{"compound": "Fe₃Ga₂", "space_group": "R3̄m", "method": "DFT (PBEsol)", "transverse wave speed c_T in a polycrystalline solid [km s⁻¹]": 2.667, "Debye temperature from elastic wave velocities [K]": 388.9}
{"compound": "Au5Cu3Ni", "space_group": "Fmm2", "method": "SevenNet-0 (machine-learned potential)", "formation energy [eV/atom]": 0.0}
{"compound": "Al₃Ga₄InMn₄", "space_group": "Imm2", "method": "DFT (r2SCAN)", "remark": "doubtful", "formation energy [eV/atom]": -0.1}
{"compound": "O₆PbSc₂Zr", "space_group": "R3", "system": "Mg_Sc (site 2 of 2), 1 in every 8 substituted", "method": "DFT (r2SCAN)", "remark": "doubtful: the moment doesn't fit the electron count, so bands are partly filled on this k-mesh", "cell spin magnetic moment [μB]": 0.520, "largest local spin magnetic moment μ_spin [μB]": 0.037}